Calculated properties

The (001) surface plane of BNbW (space group Cmcm) (6.3 Å film) was studied in HSE, where its density of electronic states g(E) within roughly 0.2 eV on either side of the Fermi level equals 0.377 states/eV per atom.
Au5Cu (space group P-62m) was studied in WC, where its density of electronic states g(E) within roughly 0.2 eV on either side of the Fermi level equals 0.310 states/eV per atom.
Within optB88-vdW, the (100) surface of BaPtGa3 (space group I4mm) (8.9 Å film) (remark: doubtful) is found to have a density of electronic states g(E) within roughly 0.2 eV on either side of the Fermi level of 0.520 states/eV per atom.
Within optPBE-vdW, the (11-20) surface plane of Co3Ru (space group P-6m2) (3.8 Å film) is found to have a density of electronic states g(E) within roughly 0.2 eV on either side of the Fermi level of 1.300 states/eV per atom, a DOS spin polarization near E_F of -44.18 % and a maximum spin magnetic moment on a single atom of 1.803 Bohr magnetons.
The (11-20) surface plane of Mg2RhSr (space group R3m) (6.9 Å film) was studied in r²SCAN, where its density of electronic states g(E) within roughly 0.2 eV on either side of the Fermi level equals 0.577 states/eV per atom.
Within HISS, the (100) surface plane of Al2Cu2Zn (space group Pmmn) (8.1 Å film) is found to have a density of electronic states g(E) within roughly 0.2 eV on either side of the Fermi level of 0.283 states/eV per atom.
Within r²SCAN, the (11-20) surface plane of Sn2Ta (space group P6222) (8.9 Å film) is found to have a density of electronic states g(E) within roughly 0.2 eV on either side of the Fermi level of 0.518 states/eV per atom.
Within GGA-PBEsol, Au4HfMn (space group P4/mmm) is found to have a density of electronic states g(E) within roughly 0.2 eV on either side of the Fermi level of 0.428 states/eV per atom, a DOS spin polarization near E_F of 17.20 %, an isotropic shear modulus μ (Hill approximation) of 46.61 GPa, a Hill Young's modulus E_H of 127.5 GPa, a C11 of 179.9 GPa and a C12 of 156.5 GPa.
Within HSE, the (110) surface plane of Ba2GaSr (space group P4/mmm) (8.7 Å film) is found to have a density of electronic states g(E) within roughly 0.2 eV on either side of the Fermi level of 0.726 states/eV per atom.
The (111) surface plane of Te (space group Pm-3m) (9.1 Å film) was studied in DFT-LDA (remark: doubtful), where its density of electronic states g(E) within roughly 0.2 eV on either side of the Fermi level equals 0.686 states/eV per atom.
Within MS1, the (100) surface plane of Pd2Sc3 (space group P4/mbm) (3.6 Å film) is found to have a density of electronic states g(E) within roughly 0.2 eV on either side of the Fermi level of 1.066 states/eV per atom.
Within HSE, the (010) surface plane of ordered CaGa1.5Al0.5 (space group Cm) (9.0 Å film) is found to have a density of electronic states g(E) within roughly 0.2 eV on either side of the Fermi level of 0.403 states/eV per atom.
The (11-20) surface of HfZrN2 (space group P-6m2) (4.7 Å film) was studied in GGA-PBEsol, where its density of electronic states g(E) within roughly 0.2 eV on either side of the Fermi level equals 0.659 states/eV per atom.
WTi2VC4 (space group C2/m) was studied in GGA-PBEsol, where its density of electronic states g(E) within roughly 0.2 eV on either side of the Fermi level equals 0.386 states/eV per atom, its isotropic shear modulus μ (Hill approximation) equals 222.8 GPa, its Hill Young's modulus E_H equals 540.3 GPa, its Hill-averaged Poisson ratio equals 0.212, its isotropic aggregate V_P equals 8.660 km s⁻¹ and its aggregate shear-wave velocity V_S equals 5.234 km s⁻¹.
Within GGA-PBEsol, the (100) surface plane of CGeSiSn (space group Pmm2) (9.0 Å film) is found to have a density of electronic states g(E) within roughly 0.2 eV on either side of the Fermi level of 0.195 states/eV per atom.
The (11-20) surface of CePdSb (space group P63/mmc) (9.1 Å film) was studied in r²SCAN, where its density of electronic states g(E) within roughly 0.2 eV on either side of the Fermi level equals 0.605 states/eV per atom, its DOS spin polarization near E_F equals 93.65 % and its maximum spin magnetic moment on a single atom equals 1.032 Bohr magnetons.